First-principles data

Task: estimate the PBE0-D3(BJ)//ωB97X-D3(BJ) result for the gas-phase reaction Hf(CH3)2Cp2 + SiF(OH)(OSiH3)2 → Hf(OSiF(OSiH3)2)(CH3)Cp2 + CH4 (second reactant: a molecular model of a silanol beside a fluoride; surface modeled: silica) (remark: not checked against measurements).
Answer: molar reaction enthalpy Δ_rH at T = 298 K -205.1 kJ mol⁻¹

Task: estimate the CCSD(T)//PBE0-D3(BJ) result for the gas-phase reaction CH3CH(CH3)OH → CH3CHCH2 + H2O (remark: not checked against measurements).
Answer: enthalpy change for the reaction at 298 K 51.3 kJ mol⁻¹

Task: estimate the CCSD(T)//PBE0-D3(BJ) result for the gas-phase reaction Mg(OtBu)2 → Mg(OH)(OtBu) + Me2C=CH2 (remark: not checked against measurements).
Answer: ΔH(298 K) of reaction 60.1 kJ mol⁻¹

Q: What does PBE0-D3(BJ)//ωB97X-D3(BJ) give for the gas-phase insertion WH2Cp2 + SiH2 → WH(SiH3)Cp2 (remark: the same calculation in ωB97M-V missed its lab check on transition metals' reaction enthalpies)?
A: The molar reaction enthalpy Δ_rH at T = 298 K is -278.0 kJ mol⁻¹.

Task: estimate the PW6B95-D3(BJ)//ωB97X-D3(BJ) result for the gas-phase ligand exchange WCl6 + Zn(C2H5)2 → W(C2H5)Cl5 + Zn(C2H5)Cl (remark: not checked against measurements).
Answer: molar reaction enthalpy Δ_rH at T = 298 K -65.4 kJ mol⁻¹

Q: What does r²SCAN-D4//PBE0-D3(BJ) give for the gas-phase reaction MoOCl3 + H2 → Mo(O)HCl2 + HCl (remark: not checked against measurements)?
A: The ΔH(298 K) of reaction is 93.6 kJ mol⁻¹.

Q: What does r²SCAN-D4//PBE0-D3(BJ) give for the gas-phase reaction AsH2(NEt2) → AsH3 + EtN=CHMe (remark: not checked against measurements)?
A: The ΔH(298 K) of reaction is 33.8 kJ mol⁻¹.

Task: estimate the PBE0-D3(BJ)//ωB97X-D3(BJ) result for the gas-phase oxidative addition Ru(chd)(CO)2 + HI → RuH(chd)I(CO)2 (chd: 1,3-cyclohexadiene) (remark: the same calculation in ωB97M-V missed its lab check on transition metals' reaction enthalpies; a species has a lower, rearranged form; the path may end in a higher isomer of the product).
Answer: molar reaction enthalpy Δ_rH at T = 298 K -142.4 kJ mol⁻¹